* gas-phase ion-pair formation e⁻ + Hf(EtCp) → Hf⁺ + EtCp⁻ + e⁻: B2GP-PLYP-D3(BJ)//ωB97X-D3(BJ) (remark: not checked against measurements; spin-contaminated; an atom's spin-orbit lowering may be too small) thermochemical threshold energy at 0 K 9.05 eV
* gas-phase reaction Al(CH3CH(CH2)CH3)2(dmap) → Al(CH3CH(CH2)CH3)(dmap) + CH3CH(CH2)CH3, dmap: 1-dimethylamino-2-propoxide: a collision-limit estimate on ωB97M(2)//PBE0-D3(BJ) with Lindemann falloff (remark: not checked against measurements) log10 of an upper bound on the rate constant in s⁻¹ (300 °C, in 100 Pa of N2) -11.0
* a shorted capacitor of tetragonal (P4mm) BaTiO3 (001) between Ag(001) electrodes, 17 cation planes thick, ending in BaO, fcc Ag strained to fit the film, abrupt single-domain model, at the interface that the polarization points away from: r2SCAN+rVV10 (remark: not checked against measurements) distance from the film's outermost cations to the electrode's first plane 2.81 Å, buckling of the electrode's first plane 0.58 Å, Bader charge of the nearer half of the electrode 0.37 e/nm², mean Bader charge of the film's outermost O -1.30 e, greatest height of the film's O beyond its outermost cations 0.17 Å
* organosilicate glass (SiCOH) with two methyl groups to three Si (modelled as Si27C18O45H54), one triplet O2 molecule, at one cell's bottleneck, centred 1.9 Å from the nearest atom of the undisturbed glass, closest contact O to H 2.31 Å: PBE0-D3(BJ) on r2SCAN+rVV10 geometries (remark: not checked against measurements; the glass is a bond-switching model; the search can miss sites where the gas takes an electron or reacts; the gas only turns or shifts at the saddle; the top is approximate, as no saddle converged) barrier to permeation (highest point of the easiest path through the glass, relative to the free gas) 0.17 eV, barrier to diffusion (highest point of the easiest path through the glass, relative to the lowest site) 0.34 eV
* substitutional defect Y_Se in an unsupported 2H-MoSe2 sheet one monolayer thick: r2SCAN+rVV10 + spin-orbit coupling (remark: such values missed their lab check) transition level above valence band (+1/0) 0.24 eV, transition level below conduction band (+1/0) 1.22 eV, transition level relative to the vacuum level (+1/0) -5.24 eV, transition level above valence band (0/-1) 1.18 eV, transition level below conduction band (0/-1) 0.28 eV, transition level relative to the vacuum level (0/-1) -4.30 eV
* 6-atom palladium cluster on the (0001) surface of cobalt, no reaction with the surface: RPBE (remark: the same calculation in r2SCAN+rVV10 missed its lab check; a larger cell may hold a lower, longer shape) energy of the heaped or upright form less the flat-lying form 1.15 eV
* amorphous Si3N4 with surface densities of 4.3 NH2 and 4.3 NH per nm², reaction RuO4 → RuO4* (in which the surface's Si-N bond parts) at a full inhibitor layer of butylamine (bound by BuNH2 → C4H11N*; 1.7 per nm²), in-plane cell area 1.16 nm², pressure of the gas 10 Pa: transition-state theory on HSE06-D3(BJ)//r2SCAN+rVV10 (remark: not checked against measurements; from a constrained structure, not a true saddle; its edge-sharing tetrahedra may be unusually reactive; one patch of a glass that a learned potential made; the adsorbed precursor is ionized, so this holds only at about one per cell; the slab has a lower form; with estimated vibrations) log10 of the rate constant of the reaction from the adsorbed state in s⁻¹ (250 °C) -23.2
* adsorbed CHC on Ir(111) with preadsorbed I at 3.9 atoms/nm², slab area 1.03 × 10⁻¹⁴ cm² per cell: optB88-vdW//rev-vdW-DF2 (remark: the same calculation in rev-vdW-DF2 missed its lab check on clean surfaces) formation energy (against CH4(g) and H2(g)) 3.17 eV, change in adsorption energy from the clean surface (positive if weaker) 0.55 eV
* aqueous reaction of water with the SiGe model cluster Ge(GeH3)(SiH3)(OH)-SiH3 that breaks the Ge–Si bond, +3 explicit H2O, pure H2O, direct, no adduct: LC-ωPBE-D3(BJ)/SMD//B3LYP-D4 (remark: this method missed its lab check) Gibbs energy of the reactant complex relative to the separated reactants (25 °C) 13.0 kJ/mol, Gibbs energy of the transition state relative to the separated reactants (Ge-O forms, Ge-Si breaks and H transfer, 25 °C) 175.9 kJ/mol, Gibbs energy of the product complex relative to the separated reactants (25 °C) 5.1 kJ/mol
* amorphous In-Ga-Zn oxide (In:Ga:Zn = 1:3:2), Ga atom (bonded to 5 O; 3.80 Å from the defect) at an O vacancy holding two H (charge +2; as one H on metal and a hydroxyl; the missing O was bonded to 1 Ga and 3 Zn; nearest metals Ga at 1.7 Å, Zn at 2.1 Å, Zn at 2.2 Å, Zn at 2.7 Å and Ga at 3.0 Å): r²SCAN (remark: such values missed their lab check; a learned potential made the glass; includes a lasting rearrangement of the glass) quadrupole coupling C_Q of ⁷¹Ga -17.0 MHz, field-gradient asymmetry η 0.60
* dissociation of adsorbed AlH(CH3)2Cl into Al(CH3)2Cl* and H* on Al-terminated RuAl(100): RPBE//rev-vdW-DF2 (remark: this method puts whole depositions too far uphill) reaction energy (each species adsorbed separately) 0.20 eV
* Ga-substituted polar orthorhombic ZrO2 with Ga on 6.25% of cation sites and 1.56% of the O sites vacant to compensate it, (001) growth plane, +1% biaxial strain, disorder represented by a single quasi-random Zr30Ga2O63 supercell: GGA-PBEsol (remark: not checked against measurements) mean static permittivity (at fixed strain) 30.0, static permittivity normal to the film (at fixed strain) 35.5, mean optical permittivity 5.43, static permittivity along the long axis a (at fixed strain) 22.9, static permittivity along b (at fixed strain) 31.5, static permittivity along the polar axis c (at fixed strain) 35.5
* 4H-SiC (P63mc), pair made of a vanadium dopant on a Si site and H in an interstitial position, 4H structure, net charge 0, Cs-symmetric geometry: RPBE at r2SCAN's lattice bond length H-C (at the defect) 1.126 Å
* otherwise clean Si(001)-2×1 with one Ge atom at the nearest like top-layer site not bonded to the site, reaction SiH2Cl* → SiHCl* + H* (decomposition of an adsorbed fragment; the group's H moves to a surface Si atom that is three or more bonds from its site, and its Si atom bonds to a surface Ge atom that is two bonds from its site) at the two atoms of one dimer (Si-SiH2Cl and Si-Cl), slab model with a 2.36 nm² lateral cell: rev-vdW-DF2//r2SCAN+rVV10 (remark: not checked against measurements; a bare dimer is flat rather than buckled in some state) reaction energy -0.13 eV, reaction energy (to the product, at the best site found) -0.84 eV
* the gas-phase reaction Co(CO)2(NO)(N2) → Co(CO)2(NO) + N2: r2SCAN-D4//PBE0-D3(BJ) (remark: this method missed its lab check; the functionals disagree widely; the program warned about an electronic state) bond dissociation enthalpy at 298 K 88.9 kJ/mol
* H at the (10-13)[1-210] symmetric tilt grain boundary in hcp Ru, interstitial, 4.5 solute atoms per nm²: r2SCAN + Landauer transport (remark: this method missed its lab check on pure metals' clean boundaries; may not be converged) specific resistance added to the clean boundary's 0.026 fΩ m², specific resistance 0.344 fΩ m², mean electron reflection probability 37.7 %, Landauer conductance per area 1.094 ×10¹⁵ S/m²